r²SCAN+D3(BJ) gives AlGa3Se4F4 in #156 a static dielectric constant of 8.3.

DFT (PBEsol) predicts that Ca6Si2SO in #12 (remark: doubtful) has a static dielectric constant of 29.2.

DFT (PBEsol) gives MgSiAsP in #24 (remark: doubtful) a static dielectric constant of 12.0.

DFT (r2SCAN) predicts that RbZn2BO3Br2 in #155 has a static dielectric constant of 4.7.

SOGGA gives HgZn3S2Se2 in #6 (remark: doubtful) a static dielectric constant of 11.6.

DFT (PBEsol) predicts that RbIBr2 in #194 (lattice parameters set to KIBr2 values) has a static dielectric constant of 5.2.

r²SCAN+D4 gives CsBaN3O6 in #146 a static dielectric constant of 6.0.

DFT (PBEsol) predicts that GaSiO3 in #162 (under +0.75% shear between [0001] and [11-20]) has a static dielectric constant of 8.3.

DFT (PBEsol) gives LiZnPO4 in #82 (uniaxial [100] strain of +0.5%) a static dielectric constant of 5.9.

r²SCAN+D4 predicts that BaHBrCl in #6 (-1% (001) biaxial strain) has a static dielectric constant of 7.8.

DFT (r2SCAN) predicts that AgGaSnO4 in #82 (lattice parameters set to AgScSnO4 values) has a static dielectric constant of 9.0.

DFT (r2SCAN) predicts that Ca3PBr3 in #221 has a static dielectric constant of 10.1.

r²SCAN+D3(BJ) predicts that ScCuTe2 in P-421m (remark: doubtful) has a static dielectric constant of 23.3.

DFT (PBEsol) predicts that Cu2ScInW4O16 in #5 (remark: doubtful) has a static dielectric constant of 21.3.

DFT (r2SCAN) predicts that CdZnS2 in #122 has a static dielectric constant of 9.0.

DFT (r2SCAN) predicts that 6H-ZnS (at 3 GPa) has a static dielectric constant of 8.1. When ZnS (ZnS type) at ambient pressure is measured, the static permittivity is 8.3.

DFT (PBEsol) gives KIBr2 in P63/mmc a static dielectric constant of 5.9.

DFT (PBEsol) gives SrAg6F8 in #148 (remark: doubtful: it relaxed to a cell whose proportions differ from the given one's by over 8%) a static dielectric constant of 11.9.

DFT (r2SCAN) gives InAl4SbAs4 in Imm2 (+1% biaxial strain in the (001) plane) a static dielectric constant of 11.6.

DFT (r2SCAN) gives SrCaO2 in #115 a static dielectric constant of 6.8.

DFT (PBEsol) predicts that Sc2Ga3N5 in Imm2 has a static dielectric constant of 11.8.

DFT (PBEsol) gives Y3GaO6 in #146 a static dielectric constant of 17.1.

DFT (r2SCAN) gives BiSb3Nb4O16 in #1 a static dielectric constant of 29.0.

r²SCAN+D3(BJ) gives BaIn2O4 in Fd-3m (at 6 GPa) a static dielectric constant of 9.8.